DFT results

MnPd₈As₂ [Cm] by r2SCAN => orbital-resolved DOS at E_F for Mn 3d (eV⁻¹ per Mn atom) 0.16, orbital-resolved DOS at E_F for Pd 4d (eV⁻¹ per Pd atom) 0.28, orbital-resolved DOS at E_F for As 4s (eV⁻¹ per As atom) 0.10, orbital-resolved DOS at E_F for As 4p (eV⁻¹ per As atom) 0.38
BaCu₂Ga [Pmmn] by r2SCAN => orbital-resolved DOS at E_F for Ba 5d (eV⁻¹ per Ba atom) 0.60, orbital-resolved DOS at E_F for Cu 3d (eV⁻¹ per Cu atom) 0.12, orbital-resolved DOS at E_F for Ga 4s (eV⁻¹ per Ga atom) 0.039, orbital-resolved DOS at E_F for Ga 4p (eV⁻¹ per Ga atom) 0.73
VSn₂ [I4/mcm] by r2SCAN => orbital-resolved DOS at E_F for V 3d (eV⁻¹ per V atom) 0.44, orbital-resolved DOS at E_F for Sn 5s (eV⁻¹ per Sn atom) 0.037, orbital-resolved DOS at E_F for Sn 5p (eV⁻¹ per Sn atom) 0.20
Cu₃Cr₈GeS₁₆ [R3m] by r2SCAN => orbital-resolved DOS at E_F for Cu 3d (eV⁻¹ per Cu atom) 0.55, orbital-resolved DOS at E_F for Cr 3d (eV⁻¹ per Cr atom) 0.21, orbital-resolved DOS at E_F for Ge 4s (eV⁻¹ per Ge atom) 0.021, orbital-resolved DOS at E_F for Ge 4p (eV⁻¹ per Ge atom) 0.013, orbital-resolved DOS at E_F for S 3p (eV⁻¹ per S atom) 0.27
YInGaSn [Pmmm] by r2SCAN => orbital-resolved DOS at E_F for Y 4d (eV⁻¹ per Y atom) 0.46, orbital-resolved DOS at E_F for In 5s (eV⁻¹ per In atom) 0.069, orbital-resolved DOS at E_F for In 5p (eV⁻¹ per In atom) 0.26, orbital-resolved DOS at E_F for Ga 4s (eV⁻¹ per Ga atom) 0.10, orbital-resolved DOS at E_F for Ga 4p (eV⁻¹ per Ga atom) 0.24, orbital-resolved DOS at E_F for Sn 5s (eV⁻¹ per Sn atom) 0.066
La₃Si₄ [Cmcm] by r2SCAN => orbital-resolved DOS at E_F for La 5d (eV⁻¹ per La atom) 0.59, orbital-resolved DOS at E_F for La 4f (eV⁻¹ per La atom) 0.049, orbital-resolved DOS at E_F for Si 3p (eV⁻¹ per Si atom) 0.18
La₂Pt₃GaSn₄ [P4̄m2] by r2SCAN => orbital-resolved DOS at E_F for La 5d (eV⁻¹ per La atom) 0.53, orbital-resolved DOS at E_F for La 4f (eV⁻¹ per La atom) 0.10, orbital-resolved DOS at E_F for Pt 5d (eV⁻¹ per Pt atom) 0.16, orbital-resolved DOS at E_F for Ga 4s (eV⁻¹ per Ga atom) 0.093, orbital-resolved DOS at E_F for Ga 4p (eV⁻¹ per Ga atom) 0.18, orbital-resolved DOS at E_F for Sn 5s (eV⁻¹ per Sn atom) 0.039
Zr₂NiSi₃ [Fmmm] by r2SCAN => orbital-resolved DOS at E_F for Zr 4d (eV⁻¹ per Zr atom) 0.31, orbital-resolved DOS at E_F for Ni 3d (eV⁻¹ per Ni atom) 0.17, orbital-resolved DOS at E_F for Si 3p (eV⁻¹ per Si atom) 0.046
Zr2IrPd [Amm2] by r2SCAN => orbital-resolved DOS at E_F for Zr 4d (eV⁻¹ per Zr atom) 1.06, orbital-resolved DOS at E_F for Ir 5d (eV⁻¹ per Ir atom) 0.37, orbital-resolved DOS at E_F for Pd 4d (eV⁻¹ per Pd atom) 0.14
Ca₂AuGe₂Si [Fmmm] by r2SCAN => orbital-resolved DOS at E_F for Ca 3d (eV⁻¹ per Ca atom) 0.16, orbital-resolved DOS at E_F for Au 5d (eV⁻¹ per Au atom) 0.028, orbital-resolved DOS at E_F for Ge 4s (eV⁻¹ per Ge atom) 0.002, orbital-resolved DOS at E_F for Ge 4p (eV⁻¹ per Ge atom) 0.13, orbital-resolved DOS at E_F for Si 3p (eV⁻¹ per Si atom) 0.13
MgZrCuAu [F4̄3m] by r2SCAN => orbital-resolved DOS at E_F for Zr 4d (eV⁻¹ per Zr atom) 0.96, orbital-resolved DOS at E_F for Cu 3d (eV⁻¹ per Cu atom) 0.13, orbital-resolved DOS at E_F for Au 5d (eV⁻¹ per Au atom) 0.073
FeRh₄Zn₂Sn [P4/mmm] by r2SCAN => orbital-resolved DOS at E_F for Fe 3d (eV⁻¹ per Fe atom) 0.31, orbital-resolved DOS at E_F for Rh 4d (eV⁻¹ per Rh atom) 0.19, orbital-resolved DOS at E_F for Zn 3d (eV⁻¹ per Zn atom) 0.007, orbital-resolved DOS at E_F for Sn 5s (eV⁻¹ per Sn atom) 0.025, orbital-resolved DOS at E_F for Sn 5p (eV⁻¹ per Sn atom) 0.11